PBE predicts that trigonal WVS4 (P-3m1, no. 164) (remark: doubtful: it includes the strain energy of another functional's geometry) has a formation energy of -0.91 eV/atom.
PBE gives hexagonal CoBC (P-6m2, no. 187) a formation energy of 0.29 eV/atom.
PBE predicts that monoclinic In4Ga2NAs5 (C2, no. 5) (remark: doubtful: it includes the strain energy of another functional's geometry) has a formation energy of -0.13 eV/atom.
PBE gives scheelite-type NaO4I a formation energy of -0.48 eV/atom. Experimentally, NaO4I (I41/a) has a formation enthalpy of -429.3 kJ/mol, or -0.7416 eV/atom (298.15 K).
r2SCAN predicts that monoclinic Mo4SSe4Te3 (Pm, no. 6) (remark: doubtful: it includes the strain energy of another functional's geometry) has a formation energy of -0.58 eV/atom.
MACE-MPA-0 (machine-learned potential) predicts that orthorhombic K3RbSeTe4 (Imm2, no. 44) has a formation energy of -0.58 eV/atom.
rVV10 gives monoclinic Ga2AlBN4 (Cm, no. 8) a formation energy of -0.40 eV/atom.
PBEsol gives CoGe2NiSi4 (Pm) (remark: doubtful: it includes the strain energy of another functional's geometry) a formation energy of -0.14 eV/atom.
PET-OMat-S (machine-learned potential) gives AlB2-type NbB2 a formation energy of -0.69 eV/atom. Measurements on it find a formation enthalpy of -60 kcal/mol (298 K).
PBE predicts that monoclinic SnGeSiO6 (P2, no. 3) has a formation energy of -1.87 eV/atom.
PBEsol predicts that rhombohedral NiAg (R-3m, no. 166) (remark: doubtful: it includes the strain energy of another functional's geometry) has a formation energy of 0.30 eV/atom.
PBE predicts that cubic AuGa3 (Pm-3n, no. 223) has a formation energy of -0.04 eV/atom.
MACE-MPA-0 (machine-learned potential) predicts that Zr2SnMoTe8 (P2/m) (remark: not the ground state; doubtful: it includes the strain energy of another functional's geometry) has a formation energy of -0.49 eV/atom.
PET-MAD-S 1.6 (machine-learned potential) predicts that wurtzite SnC (P6_3mc, no. 186) (remark: doubtful: it includes the strain energy of another functional's geometry) has a formation energy of 0.73 eV/atom.
PBE+rVV10L gives rhombohedral PbHgI4 (R-3m, no. 166) a formation energy of -0.67 eV/atom.
AM05 predicts that monoclinic Cu2In2SeS3 (C2, no. 5) (remark: doubtful: it includes the strain energy of another functional's geometry) has a formation energy of -0.43 eV/atom.
revPBE gives a two-dimensional crystal of ordered NbSe1.5S0.5 (remark: doubtful: it includes the strain energy of another functional's geometry) a formation energy of -0.88 eV/atom.
SevenNet-0 (machine-learned potential) predicts that cubic TaRu3 (Pm-3m, no. 221) has a formation energy of -0.20 eV/atom.
MACE-MPA-0 (machine-learned potential) gives orthorhombic MgZn6O7 (Imm2, no. 44) a formation energy of -1.74 eV/atom.
PW91 predicts that hexagonal Cu5Al3 (P-6m2, no. 187) (remark: doubtful: it includes the strain energy of another functional's geometry) has a formation energy of -0.15 eV/atom.
LDA gives orthorhombic Pb2LaNbO6 (Pmm2, no. 25) a formation energy of -2.45 eV/atom.
PBE predicts that cubic FePtMn2 (F-43m, no. 216) (remark: doubtful: it includes the strain energy of another functional's geometry) has a formation energy of 0.04 eV/atom.
PET-MAD-S 1.6 (machine-learned potential) gives monoclinic LuAlTa2Se8 (Cm, no. 8) a formation energy of -0.92 eV/atom.
optB88-vdW predicts that rhombohedral LiAlO2 (R3m, no. 160) has a formation energy of -3.00 eV/atom. Experimentally, LiAlO2 (γ, P41212) has a formation enthalpy of -1188.7 kJ/mol, or -3.0799 eV/atom (298.15 K, solution calorimetry).
MS2 predicts that tetragonal ScNbO4 (P-4m2, no. 115) (remark: doubtful: it includes the strain energy of another functional's geometry) has a formation energy of -3.05 eV/atom.
PBE gives rhombohedral Ga7N3As3Bi (R3m, no. 160) a formation energy of 0.00 eV/atom.
PBEsol gives PdAg3Sn4 (P2/m) a formation energy of -0.15 eV/atom.
SevenNet-0 (machine-learned potential) predicts that trigonal Sn3S2Se4 (P-3m1, no. 164) (ordering with P-3m1 symmetry, 17% of pairs unlike) (remark: doubtful: it includes the strain energy of another functional's geometry) has a formation energy of -0.35 eV/atom.
SevenNet-0 (machine-learned potential) gives orthorhombic Cu2PbSiO4 (Pmmm, no. 47) (remark: doubtful: it includes the strain energy of another functional's geometry) a formation energy of -0.89 eV/atom.
PBE predicts that orthorhombic NbWCO (Pmma, no. 51) (remark: doubtful: it includes the strain energy of another functional's geometry) has a formation energy of -0.63 eV/atom.
PBE predicts that Ca2TiCrO6 (P4/mmm) (remark: doubtful: it includes the strain energy of another functional's geometry) has a formation energy of -2.71 eV/atom.
PBE+D3(BJ) predicts that hexagonal ReSTe (P6_3mc, no. 186) has a formation energy of -0.10 eV/atom.